Crystal & System & Theory & Remark & ¹¹⁵In NQCC (C_Q) [MHz] \\
\hline
amorphous InGaZnO$_{4}$ & In atom (bonded to 6 O at 2.04 to 2.61 Å), no defects, quench #5 & LAK on r²SCAN geometries & such values missed their lab check, which had only other elements; a learned potential made the glass; the sign means little, as η is near 1 & -266 \\